Within r²SCAN + one-dimensional multiphonon theory with HSE06 coupling, the (v_N + Ca_Al) complex in wurtzite AlN (net magnetization 1 μB (q = -1), 0 μB (q = -2)) (remark: a lower electronic state was found; depends on where the coupling is taken; such values missed their lab check badly, and real capture can be far faster) is found to have a σn(T = 300 K) for direct multiphonon capture of an electron at a defect of charge -1 of 9.3e-21 cm².
Within DD-PBE0 on HSE06 geometries, Nb on Hf's site next to interstitial N in monoclinic HfO2 (P21/c) (charge +1, spin 1/2, about C1 symmetry, nucleus: N with 1 O at 1.33 Å, 1 Nb at 2.09 Å and 2 Hf at 2.21 to 2.46 Å, part of the defect and with the most spin) (remark: this charge is never the stable one; the sign means little, as η is near 1) is found to have a ¹⁴N quadrupole coupling constant e²qQ/h of -4.32 MHz.
Within HSE06 ΔSCF on r²SCAN geometries, a Ga atom (neighbours O at 1.82, 1.83 and 1.86 Å; H at 1.60 Å; nearest metal Ga at 2.95 Å; 1.6 Å from the defect) at an O vacancy holding two H (charge 0; as two H on metals; the missing O was bonded to 2 Ga and 1 Zn; nearest metals Ga at 1.7 Å, Ga at 1.9 Å, Zn at 2.0 Å, Zn at 3.0 Å and Ga at 3.1 Å) in amorphous oxide of Ga and Zn in the atomic ratio 2:1 (remark: not checked against measurements; a learned potential made the glass) is found to have a XPS chemical shift ΔEb of the Ga 2p level relative to its mean in the defect-free film of -0.08 eV.
Within HISS, As on Si's site near the interface of SiO2 on Si0.75Ge0.25(001) strained to Si (1.2 Å from interface 1 in a-SiO2, coordinated by 4 O) (remark: one site in one model; includes a wider rearrangement of the stack; the defect moves or rebonds away from this site; the same calculation in HSE06 missed its lab check) is found to have an effective correlation energy U for defect charge q = 0 of 0.15 eV.
a single sulfur atom on the (0001) face of magnesium was studied in r²SCAN+rVV10 (remark: not checked against measurements), where its adsorption energy relative to the free atom (negative = bound) equals -5.397 eV.
one V atom on free-standing monolayer 1H-MoTe2 with one Te vacancy in the upper face (where it lands from above, in a periodic sheet of 62 atoms) was studied in HSE06+rVV10 on r²SCAN+rVV10 geometries, where its highest occupied eigenvalue aligned to the electrostatic vacuum potential on the atom's side equals -5.14 eV and its E_LUMO − E_vac (atom side) equals -3.77 eV.
The (Na_i + C_O) complex in quartz (SiO2) (No. 154) (charge 0, spin 1/2, about C1 symmetry, nucleus: Na with 4 O at 2.07 to 2.34 Å, part of the defect, 4.84 Å from the atom with the most spin) was studied in r²SCAN on HSE06 geometries, where its ²³Na quadrupolar coupling constant CQ equals -6.95 MHz and its Voronoi atomic spin population ρ equals 0.000 electrons.
Within RPBE ΔSCF on r²SCAN+rVV10 geometries, a Cl atom (bonded to 2 Al of the surface) of reacted ClF3 (split into Cl (on Al) and 3 × F (on Al)) on bare Al(111) (coverage 0.91 per nm²) (remark: not checked against measurements; other products may be lower) is found to have a work-function-corrected Cl 2p3/2 binding energy shift vs. Cl with 3 bonded F neighbours in ClF3 vapour (Φ of the adsorbate-free surface added) of -9.26 eV.
Within r²SCAN+rVV10 + harmonic transition-state theory on rescaled rev-vdW-DF2 geometries and vibrations, B diffusion into the Al-terminated NiAl(100) surface (B areal density 1.5 nm⁻², initial state: most stable surface site, final state: most stable subsurface site no deeper than 2.15 Å) (remark: not checked against measurements; the saddle leads to a state with a displaced host atom) is found to have a log10 k (k in s⁻¹) at 200 °C of -15.3, a log10 k (k in s⁻¹) at 300 °C of -10.3 and a log10 k (k in s⁻¹) at 400 °C of -6.8.
the gas-phase dissociative electron attachment e⁻ + Ti(OMe)3(OSiMe3) → Ti(OMe)2(OSiMe3)⁻ + OCH3 was studied in r²SCAN-D4//ωB97X-D3(BJ) (remark: not checked against measurements), where its thermodynamic threshold energy at 0 K equals 4.00 eV.
a vacuum-separated Hf0.5Zr0.5O2 (011) slab containing 8 cation planes and constructed from the non-centrosymmetric orthorhombic structure (space group Pca2_1) (Ps along c, interleaved Hf and Zr atomic layers, H⁺(ads) on the negative surface and OH⁻(ads) on the positive, 2 each per 37 Å² cell) was studied in HSE06 on r²SCAN+rVV10 geometries (remark: not checked against measurements; the bare film is only metastable; it may have no barrier to the lower form; sensitive to the arrangement of H; only metastable), where its ionization energy shift with respect to the bare film (referenced to the bulk band edge, average of both faces) equals -0.65 eV.
Chromium diffusing by the vacancy mechanism in W2C (No. 162) (on the W sublattice, in a pair with one W vacancy) was studied in PBEsol on r²SCAN geometries (remark: not checked against measurements; activation energies built on it missed their lab check), where its migration barrier Em (∥ [001]) equals 2.51 eV, its upper bound on the migration barrier for three-dimensional diffusion equals 2.61 eV and its maximum saddle-point energy of the dopant-moving jumps, with the lowest dopant–vacancy pair as zero equals 2.22 eV.
The reaction HfCp(NMe2)3 → Hf(C5H5)(NMe2)2* + NMe2* (dissociative adsorption) on bare Si(100) with asymmetric dimers in a p(2×2) arrangement (slab model with a 1.18 nm² lateral cell) was studied in rev-vdW-DF2//r²SCAN+rVV10 (remark: not checked against measurements), where its precursor-state adsorption energy before reaction (negative = bound) equals -1.93 eV.
The reaction La-O + H2O → La-OH + H-O of one molecule with one La-O bond in amorphous-phase La2O3 (attack at the La of one LaO6 unit, on a typical 2.35 Å bond whose leaving O is shared by 4 La at 92°, 100° and 159° to it) was studied in r²SCAN+rVV10 (remark: a learned potential made the glass; other bonds change too; the molecule splits at another bond first; the attacked bond doesn't fully break), where its ΔZPE of reaction (vs. free molecule + bare glass) equals 0.10 eV.
Within DFT (r2SCAN), the F-O pair (F off-centre on a vacant Si site and O off-centre on a vacant Ni site) in NiSi (Pnma) (MnP type structure, 96-site supercell) (remark: the two sharing one site, which wasn't tried, may be lower) is found to have a F–O distance in the lowest-energy configuration found of 2.47 Å.
Ag on Be's site in wurtzite BeO (P63mc) was studied in G0W0@r²SCAN + r²SCAN relaxation energies (remark: less sure for a partly filled d or f shell; the host's gap may be too narrow; not converged with the cell's size; not checked against measurements), where its (0/+) charge transition level above the VBM equals 2.40 eV and its (-/0) charge transition level above the VBM equals 3.66 eV.
An O atom (bonded to 1 In and 2 Ga at 1.83 to 2.16 Å) in amorphous In-Ga oxide (In:Ga = 1:5) (defect-free, quenched sample 8) was studied in HSE06 on r²SCAN geometries (remark: such values missed their lab check; a learned potential made the glass), where its oxygen-17 quadrupolar coupling C_Q equals 6.05 MHz.
one additional O atom incorporated in an amorphous Pd80Si20 matrix (mean across supercells, quantum tunneling not included) was studied in RPBE + harmonic transition-state theory on rescaled r²SCAN geometries and vibrations (remark: not checked against measurements; for H in metallic glasses such barriers are mostly above the measured ones; a learned potential made the glass; may be off by several orders of magnitude), where its log₁₀[D(25 °C)/(m²/s)] equals -28.9, its log₁₀[D(100 °C)/(m²/s)] equals -24.5 and its log₁₀[D(400 °C)/(m²/s)] equals -16.6.
As on Se's site in zinc-blende ZnSe (F-43m) (charge -1, atom: Se with 4 Zn at 2.43 to 2.49 Å, 4.0 Å from the defect) was studied in HSE06 ΔSCF on r²SCAN geometries (remark: such values missed their lab check, which had only other elements), where its Se 3d core-level binding energy shift from the defect-free crystal equals -0.41 eV.
Within HSE06 on r²SCAN geometries, SiGe (F-43m) with V on 3.12% of the Ge sites (7.3×10²⁰ cm⁻³) (ordered alloy, periodic array of neutral dopants, at the undoped r2SCAN lattice, no spin-orbit coupling) (remark: this method missed its lab check) is found to have a calculated band-gap change ΔEg for jellium hole doping of the pure host to the same carrier concentration of -0.006 eV, an optical mass m_opt with the acceptors replaced by host atoms and jellium at the same hole count of 0.321 m_0 and an unscreened plasmon energy of the undoped host at matched hole density in a homogeneous neutralizing background of 1.77 eV.
Within HSE06 ΔSCF, an N atom (bonded to 3 Si at 1.68 to 1.75 Å; 2.7 Å from the defect's centre; 1.4 Å into the amorphous Si3N4 from the interface) at an N dangling bond (backed by two Si) with Se in place of the N (charge -2; 3.7 Å into the amorphous Si3N4 from the interface) in a stack of SiO2 film on Si3N4 (remark: atoms' shifts narrowly missed their lab check; one small model of the interface; atoms move off their sites) is found to have a defect-induced shift in the N 1s binding energy of the same atom of -2.84 eV.
Within BEEF-vdW on rev-vdW-DF2 geometries, an ordered monolayer of the thiol C11H25NS (R-SH → RS* + ½ H2, R = 11-aminoundecyl) on adsorbate-free W(110) surface (remark: this kind of calculation missed its lab check) is found to have a most favourable monolayer density in terms of energy per molecule (of 3.54, 4.04 and 4.72) of 3.54 molecules/nm².
Within optB88-vdW//rev-vdW-DF2, the reaction Cu(hfac)* → Cu(CF3C(O)CC(CF3)O)* + H* on Al/Cu-terminated θ-CuAl2(101) (hfac: hexafluoroacetylacetonate) (remark: the same calculation in rev-vdW-DF2 missed its lab check; the barrier may be too low, as DFT didn't follow the whole path) is found to have an energy barrier for the surface reaction from the adsorbed initial state of 1.98 eV.
gaseous MoClBr2 (name: dibromochloromolybdenum) was studied in binary-encounter-Bethe (BEB) theory on G0W0 levels//ωB97X-D3(BJ) (remark: not checked against measurements), where its total electron ionization cross section at 10 eV equals 0.129 Å², its total electron ionization cross section at 12 eV equals 0.776 Å², its total electron ionization cross section at 15 eV equals 3.62 Å², its total electron ionization cross section at 20 eV equals 8.00 Å², its total electron ionization cross section at 30 eV equals 13.1 Å² and its total electron ionization cross section at 50 eV equals 16.6 Å².